Simulation summary

NbWS4 in P-6m2 by DFT (r2SCAN) => contrast of the reflectance between polarisations at 633 nm 12 points
In4ON3 in P-43m by r2SCAN+rVV10 => contrast of the reflectance between polarisations at 633 nm 0 points, mean ε2 of the transitions between bands from 800 to 2500 nm 0.8, mean absorption of a small sphere in water from 700 to 1350 nm 27.2 μm² per μm³, mean absorption of a small sphere in water from 400 to 700 nm 1.1 μm² per μm³
Na2Li2NbO4 in P2/c by DFT (r2SCAN) => contrast of the reflectance between polarisations at 633 nm 8 points, mean ε2 of the transitions between bands from 800 to 2500 nm 1.9, mean absorption of a small sphere in water from 700 to 1350 nm 29.4 μm² per μm³, mean absorption of a small sphere in water from 400 to 700 nm 3.2 μm² per μm³
RbMoO3 in Pm-3m by DFT (r2SCAN) => contrast of the reflectance between polarisations at 633 nm 0 points, mean ε2 of the transitions between bands from 800 to 2500 nm 0.4, mean absorption of a small sphere in water from 700 to 1350 nm 45.2 μm² per μm³, mean absorption of a small sphere in water from 400 to 700 nm 4.7 μm² per μm³
LiSc3O3N in Pm-3m, wavelength: 633, thickness: 10 by DFT (PBEsol) => contrast of the reflectance between polarisations at 633 nm 0 points, mean absorption of a small sphere in water from 400 to 700 nm 14.0 μm² per μm³, mean absorption of a small sphere in water from 700 to 1350 nm 35.3 μm² per μm³, mean ε2 of the transitions between bands from 800 to 2500 nm 1.3
C17H50Br in P1 by DFT (r2SCAN) => contrast of the reflectance between polarisations at 633 nm 53 points
Sr3SbO in Pm-3m by r2SCAN+rVV10 => contrast of the reflectance between polarisations at 633 nm 0 points, mean ε2 of the transitions between bands from 800 to 2500 nm 8.0, mean absorption of a small sphere in water from 700 to 1350 nm 27.3 μm² per μm³, mean absorption of a small sphere in water from 400 to 700 nm 8.0 μm² per μm³
Ca3Hf2N4 in P-3m1 by DFT (r2SCAN) => contrast of the reflectance between polarisations at 633 nm 14 points, redness a* less yellowness b* 21